DFT results

We ran DFT-HSE06 on the point defect Al(Pb) (site 3 of 7) in Pb7SSe4Te2 (Fmm2, #42) (1-in-14 replacement) and found that its calculated gap between filled and empty levels is 0.000 eV.

When Pd4CoCu3O8 (R-3m, #166) is calculated with SOGGA11, the calculated band gap is 0.0 eV.

We ran DFT-r2SCAN on Cd2BiSbAs2O10 (P1, #1) and found that its density is 6.238 g/cm³, its mean distance to the nearest neighbour is 1.856 Å, its lattice constant a is 5.485 Å, its lattice constant b is 6.950 Å, its lattice constant c is 6.971 Å and its mean distance from Bi to its 5 nearest neighbours is 2.296 Å.

We ran BEEF-vdW on Al substituting for In in Sr2Au4InSn3 (P-4m2) (1 in 4) (remark: doubtful: it includes the strain energy of another functional's geometry) and found that its substitution energy is -0.1 eV.